formula; symmetry; case; theory; surface energy σ [J m⁻²]
yttrium nickel germanide (Y₃NiGe₂); Pnma; (001) face, spin-restricted; GGA-PBEsol; 1.3
intermetallic LaIrSn(112̄1); P6̄2m; -; r²SCAN; 1.1
intermetallic ScTc(111); Pmma; -; r²SCAN; 1.0
calcium scandium telluride (CaSc₂Te₄); P2/m; (111) face; r2SCAN+rVV10; 0.4
intermetallic Sr₃Ga₈(110); Immm; -; r²SCAN; 0.9
intermetallic Y₂Mg₃Zn₃(123̄8); R3m; -; r²SCAN; 1.2
Ir1 Sb1 Te1(210); P2₁3; -; r²SCAN; 1.3
intermetallic Ti₃Mn(110); Fm3̄m; -; r²SCAN; 1.9
zircon-type LuPO4; I41/amd; (310) surface; r²SCAN; 1.0
C14 MoBe₂(112̄0); -; -; r2SCAN+rVV10; 3.5
silver lead chloride (Ag₃Pb₂Cl₇); Cm; (201) face; r2SCAN+rVV10; 0.4
BaY2F8; C2/m; (100) surface; r²SCAN; 0.6
intermetallic Ti₅Os(150); Cmmm; -; r²SCAN; 2.2
intermetallic CaBi₂(010); Cmcm; -; r2SCAN+rVV10; 0.5
Ti6Rh7Al16; Fm-3m; (111) surface; r²SCAN; 1.8
sodium neodymium bromide (Na₃NdBr₆); R3̄; (101̄1) face; r2SCAN+rVV10; 0.3
Cd1 Mg2 S2 Se1(010); Cmc2₁; -; r2SCAN+rVV10; 0.6
intermetallic Li₆Mg(64̄2̄1); R3̄; -; r²SCAN; 0.5
indium aluminum nitride (InAlN₂); Pna2₁; (110) face; r²SCAN; 1.9
barium scandium oxide (Ba₂Sc₂O₅); Ima2; (310) face; r²SCAN; 1.1
intermetallic HoAu₃Ga₇(213̄1); R3̄c; -; r2SCAN+rVV10; 1.2
Ba1 Nb1 O6 Sr1 Zr1(311); F4̄3m; -; r²SCAN; 1.4
intermetallic Zr₃VFe₈(101̄1); R3m; -; r²SCAN; 2.4
intermetallic Ta₆Mo₅Co(123); Immm; -; r²SCAN; 2.9
Cd3BeS4; Pmn21; (230) surface; r²SCAN; 0.4
CuIn2AsTe2; I-4m2; (001) surface; r2SCAN+rVV10; 0.4
potassium indium oxide (KInO₂); R3̄m; (101̄7) face; r2SCAN+rVV10; 0.9
antiperovskite Sr3PbO; Pm-3m; (210) surface; r²SCAN; 0.8
intermetallic Sc₂Pt(102); Pnma; -; r²SCAN; 1.4
N3 Sc4 Si1(101̄2); P6₃/mmc; -; r²SCAN; 1.9
RePd; P4/mmm; (101) surface; r²SCAN; 2.1
As1 In4 P3(111); Amm2; -; r2SCAN+rVV10; 0.9